Simulation summary

compound	case	functional	result
second transition structure in the aqueous cleavage of the Ge-Si bond of GeH(SiH3)2-SiH3 (a cluster model of SiGe) by OH⁻ in the presence of N(CH3)4⁺	3 further explicit waters, etchant at 1 mol/L, its parts already together, direct path with no adduct; at this point: H transfer	B3LYP-D4/C-PCM	germanium–silicon separation along the bond to the leaving group 4.132 angstrom; imaginary-mode frequency ν_i (magnitude) 1218 cm-1
first intermediate in the aqueous oxidation of the Ge-Si bond of Ge(OH)-Si at a corner of a ten-atom cage cut from silicon and capped with H, as on a (111) face, with Si elsewhere (a cluster model of SiGe) by H2O2	3 further explicit waters, etchant at 1 mol/L, multistep oxidation; at this point: with the bond whole	B3LYP-D4/C-PCM	germanium–silicon separation along the bond to the leaving group 2.404 angstrom
seventh intermediate in the aqueous oxidation of the Ge-Si bond of Ge(OH)3-SiH3 (a cluster model of SiGe) by peracetic acid with HF	3 further explicit waters, etchant at 1 mol/L, its parts already together, multistep oxidation; at this point: with the bond broken and nothing in its place	B3LYP-D4/C-PCM	germanium–silicon separation along the bond to the leaving group 4.081 angstrom
second transition state in the aqueous oxidation of the Ge-Si bond of Ge(SiH3)2(OH)-SiH3 (a cluster model of SiGe) by H2O2	3 further explicit waters, etchant at 1 mol/L, multistep oxidation; at this point: H transfer	B3LYP-D4/C-PCM	germanium–silicon separation along the bond to the leaving group 2.409 angstrom; imaginary-mode frequency ν_i (magnitude) 567 cm-1
third transition state in the aqueous oxidation of the Ge-Si bond of Ge(SiH3)2(OH)-SiH3 (a cluster model of SiGe) by H2O2 with HCl	3 further explicit waters, etchant at 1 mol/L, its parts already together, multistep oxidation; at this point: Ge-O forms, O-O breaks and 2 H transfers	B3LYP-D4/C-PCM	germanium–silicon separation along the bond to the leaving group 3.052 angstrom; imaginary-mode frequency ν_i (magnitude) 227 cm-1; Ge-O distance (forming bond) 2.595 angstrom; angle θ between the incipient bond and the bond to the leaving group (LG) 34 deg
second transition state in the aqueous oxidation of the Ge-Si bond of Ge(OH)3-SiH3 (a cluster model of SiGe) by peracetic acid	3 further explicit waters, etchant at 1 mol/L, multistep oxidation; at this point: Ge-O forms, O-O breaks and H transfer	B3LYP-D4/C-PCM	germanium–silicon separation along the bond to the leaving group 3.183 angstrom; imaginary-mode frequency ν_i (magnitude) 385 cm-1; Ge-O distance (forming bond) 2.430 angstrom; angle θ between the incipient bond and the bond to the leaving group (LG) 33 deg
aqueous GeH2F-SiH3	before any attack on the bond shown by the dash	B3LYP-D4/C-PCM	germanium–silicon separation along the bond to the leaving group 2.395 angstrom
the first intermediate in the aqueous cleavage of the Ge-Si bond of Ge(SiH3)(OH)F-SiH3 (a cluster model of SiGe) by OH⁻	3 further explicit waters, etchant at 1 mol/L, associative path; at this point: adduct	B3LYP-D4/C-PCM	germanium–silicon separation along the bond to the leaving group 2.388 angstrom
TS3 for Ge–Si bond cleavage in GeH2F-SiH3 (SiGe cluster model) by aqueous HF2⁻	3 further explicit waters, etchant at 1 mol/L, associative path; at this point: Ge-F forms and 2 H transfers	B3LYP-D4/C-PCM	germanium–silicon separation along the bond to the leaving group 3.753 angstrom; imaginary-mode frequency ν_i (magnitude) 38 cm-1; Ge-F distance (forming bond) 2.579 angstrom; angle θ between the incipient bond and the bond to the leaving group (LG) 90 deg
second transition state in the aqueous oxidation of the Ge-Si bond of GeH(SiH3)2-SiH3 (a cluster model of SiGe) by H2O2 with NH3	3 further explicit waters, etchant at 1 mol/L, its parts already together, multistep oxidation; at this point: Ge-O forms, Ge-Si breaks, O-O breaks and 2 H transfers	B3LYP-D4/C-PCM	germanium–silicon separation along the bond to the leaving group 2.817 angstrom; imaginary-mode frequency ν_i (magnitude) 250 cm-1; Ge-O distance (forming bond) 2.782 angstrom; angle θ between the incipient bond and the bond to the leaving group (LG) 36 deg